Computed values

Task: estimate the r2SCAN result for YCoNiAs2 in #129.
Answer: average DOS within approximately ±0.2 eV of the Fermi level 0.452 states/eV per atom